r2SCAN run on cubic Al1 Cu2 Sc1 (space group Fm-3m, #225), Ta dopant on a Sc site, 1 in 8 finished: cell length a = 6.146 Å, average distance from the impurity site to the 8 nearest atoms = 2.614 Å, change in cell volume per atom = -0.855 %
r2SCAN run on rhombohedral C2 Ge7 Si5 (space group R3m, #160), Ga dopant on a Ge site (site 7 of 7), 1 in 21 finished: cell length a = 3.724 Å, cell parameter along the c axis = 65.03 Å, average distance from the dopant site to its nearest neighbor = 2.027 Å, change in cell volume per atom = -0.307 %
r2SCAN run on tetragonal Ag2 In1 Sn1 Te4 (space group I-42m, #121) finished: cell length a = 6.595 Å, cell parameter along the c axis = 12.93 Å
r2SCAN run on CsHgTlCl6 (space group P312), Pb substituting for Tl, 1 in 6 finished: cell length a = 6.894 Å, cell parameter along the c axis = 7.796 Å, average distance from the impurity site to the 6 nearest atoms = 2.721 Å, change in cell volume per atom = 0.554 %
r2SCAN run on double perovskite Ba2NiOsO6, Rb dopant on a Ba site, 1 in 8 finished: cell length a = 8.026 Å, average distance from the impurity site to the 12 nearest atoms = 2.879 Å, change in cell volume per atom = -0.348 %
HSE06 run on tetragonal Lu1 O8 Si2 Ta1 (space group I-4m2, #119) finished: cell length a = 6.623 Å, cell parameter along the c axis = 5.910 Å
r2SCAN+D3(BJ) run on trigonal Mo1 S5 Te1 W2 (space group P3m1, #156), P dopant on a S site (site 2 of 5), 1 in 20 finished: cell length a = 3.238 Å, cell parameter along the c axis = 18.73 Å, average distance from the impurity site to the 3 nearest atoms = 2.427 Å, change in cell volume per atom = -0.887 %
r2SCAN run on rhombohedral Ir1 Sn1 Sr1 Zn1 (space group R3m, #160), In dopant on a Sn site, 1 in 8 finished: cell length a = 4.432 Å, cell parameter along the c axis = 17.04 Å, average distance from the impurity site to the 6 nearest atoms = 2.799 Å, change in cell volume per atom = 0.007 %